an O vacancy near the interface of amorphous HfO2 on monolayer WSe2, 3.2 Å into the amorphous HfO2 from interface 1, at a site bonded to 3 Hf
functional: r²SCAN+rVV10
remark: one site in one model; shallow levels aren't counted; a nearby site is lower; a lower state of another sort isn't counted; the defect moves or rebonds away from this site; a lower structure may be missing
stable charge with the Fermi level at the VBM of monolayer WSe2: 2 e
stable charge with the Fermi level at the CBM of monolayer WSe2: 1 e

a Se vacancy with added N near the interface of amorphous Al2O3 on monolayer WSe2, 1.6 Å into the monolayer WSe2 from interface 1
functional: TASK
remark: one site in one model; shallow levels aren't counted; includes a wider rearrangement of the stack
stable charge with the Fermi level at the VBM of monolayer WSe2: 0.00 e
stable charge with the Fermi level at the CBM of monolayer WSe2: -1 e